DFT results

delafossite PdCoO₂ (space group R-3m, No. 166) by MACE-MPA-0 (machine-learned potential) -> atomic volume 11.0 Å³ per atom